Calculated properties

clean (101)-oriented anatase-type TiO2 surface, surface Ti atom (bonded to 5 O, and to Cl of the adsorbate; 0.7 Å below the adsorbate-free surface's top heavy atom; one of 2 alike) beside intact adsorbed TaCl5, coverage 0.86 per nm² by r2SCAN+rVV10 => shortest bond length Ti-O 1.82 Å, longest bond length Ti-O 2.08 Å, bond length Ti-Cl (to the adsorbate) 2.62 Å